Ga dangling bond with two As and one O back-bond near the Al2O3/Ga-terminated GaAs(001) interface, 0.8 Å into the GaAs from interface 1, the upper cation-terminated (001) face of GaAs against Al2O3, total charge -1, reaction: Ga-H + H in a bond of the channel → bare Ga + H2 by HISS (remark: one path at one site in one model; the H2 is bound to the site; an end point may not be fully relaxed; not checked against measurements) -> energy of the transition state relative to the neutral dangling bond alone, H2 in the gas and an electron at the conduction edge of GaAs 0.19 eV, energy of the final state relative to the neutral dangling bond alone, H2 in the gas and an electron at the conduction edge of GaAs 0.07 eV